Computed values

AgAl2AsTe2 (space group I-4m2) was studied in r2SCAN, where its mean electron mass equals 0.16 electron masses.
LaRh2B2O (space group I4/mmm, tetragonal) was studied in HSE06 (remark: without LO-TO splitting), where its top optical phonon equals 636 cm⁻¹.
Within r2SCAN, LaCoNiP2 (space group I-4m2, tetragonal) (biaxially strained by -1% in the (001) plane) is found to have a volume of 16.0 Å³ per atom.
Sr6AsN (space group C2/m, monoclinic) was studied in PBEsol, where its density of states within about 0.2 eV of the Fermi level equals 0.824 states/eV per atom.
AlNbO4 (space group P2_12_12, orthorhombic) was studied in r2SCAN, where its volume equals 10.2 Å³ per atom.
CaPdAuZn (space group R3m, rhombohedral) was studied in SOGGA, where its volume equals 19.8 Å³ per atom.
Within HSE06, V2W3 (space group R-3m, rhombohedral) (remark: without LO-TO splitting) is found to have a top optical phonon of 301 cm⁻¹.
Within PET-MAD-S 1.6 (machine-learned potential), Au3In (space group Pmmn, orthorhombic) is found to have a lowest optical phonon at the zone centre (negative if imaginary) of 39.09 cm⁻¹.
Within LDA, Sc2AuIn (space group P4/mmm, tetragonal) (at a pressure of 1 GPa) (remark: doubtful) is found to have a mean Fermi velocity of 3.201 10⁵ m/s.
MgK2ZnF6 (space group Fm-3m, cubic) was studied in rSCAN, where its energy of formation equals -3.24 eV per atom.
Ti2NbMo5 (space group C2/m, monoclinic) was studied in r2SCAN, where its density of states within about 0.2 eV of the Fermi level equals 0.941 states/eV per atom.
Li3Ga (space group Fm-3m, cubic) (at a pressure of 3 GPa) was studied in r2SCAN, where its volume equals 14.5 Å³ per atom.